First-principles data

Crystal & Symmetry & Case & Method & DOS within ~0.4 eV of E$_{F}$ [states/eV per atom] \\
\hline
NiAs-type SnCu & P63/mmc & neutral Sn-on-Cu antisite, 32-atom cell & r2SCAN+D3(BJ)-ATM & 0.349 \\